First-principles data

At the ωB97M-V/C-PCM//B3LYP-D4 level, the aqueous cleavage of the Si-Si bond of SiF-Si at a corner of a ten-atom cage cut from silicon and capped with H, as on a (111) face (a cluster model of silicon) by acid hydrolysis with H3O⁺ (3 further explicit waters, etchant at 1 mol/L, associative path) (remark: this method missed its lab check; probably too high, as the hydronium must stay beside the bond) shows a Gibbs free energy of the first transition state (Si-O bond formation and H transfer) relative to the separated reactants at 25 °C of 129.7 kJ/mol, a ΔG for forming the first intermediate, an adduct, from the separate reactants at 25 °C of 133.7 kJ/mol, a free energy of intermediate 2, with the bond cleaved and a new group on the centre, relative to the isolated reactants at 25 °C of 193.2 kJ/mol and a Gibbs free energy change from the separated reactants to the product complex at 25 °C of -22.9 kJ/mol.